Calculated properties

BEEF-vdW run on monoclinic Cu4CdSn [C2/m, No. 12] (remark: doubtful: it includes the strain energy of another functional's geometry) finished: heat of formation = 0.09 eV atom⁻¹
WC run on triclinic Mg3HgZn2S6 [P1, No. 1], ordered, space group P1, 50% unlike pairs (remark: doubtful: it includes the strain energy of another functional's geometry) finished: heat of formation = -1.13 eV atom⁻¹